First-principles data

HSE run on Ga7Te10 (R32), Ge substituting for Te (site 1 of 5), 1 in 20 (remark: doubtful: it includes the strain energy of another functional's geometry) finished: substitution energy = 2.2 eV
WC run on MgZn3S3Te (Pm) (remark: doubtful: it includes the strain energy of another functional's geometry) finished: energy of formation = -0.8 eV per atom
HSE run on Ca2Zn7Ga (P-4m2), neutral Ca vacancy, 30-atom cell, from the pure elements (remark: doubtful: it includes the strain energy of another functional's geometry) finished: defect formation energy = 3.0 eV
HISS run on rhombohedral AsSc2Se (R-3m, no. 166), (11-20) facet, 3.8-Å-thick slab finished: density of states within about 0.2 eV of the Fermi level = 0.563 states/eV per atom